First-principles data

formula & symmetry & method & formation energy from the elements [eV per atom] \\
\hline
PPrS & Pnma, orthorhombic & r2SCAN & -1.8 \\